Sc3SiS2 (#71), (105) slab by r²SCAN -> surface energy 0.9 J m-2
Zr6CN2 (#136), (111) slab by r²SCAN -> surface energy 2.3 J m-2
Bi3AsS3 (P21/m), (10-1) surface by r2SCAN+rVV10 -> surface energy 0.3 J m-2
Y2ReC2 (#62), (010) slab by r2SCAN+rVV10 -> surface energy 1.7 J m-2
Sr7ZrSi6O21 (#148), (3-2-12) slab by r²SCAN -> surface energy 1.1 J m-2
arsenic telluride (As2Te3) (#11), (001) slab by r2SCAN+rVV10 -> surface energy 0.2 J m-2
Hf2TiN (#20), (201) slab by r²SCAN -> surface energy 2.2 J m-2
GST124 (GeSb2Te4) (#160), (10-17) slab by r2SCAN+rVV10 (remark: may be polar) -> surface energy 0.4 J m-2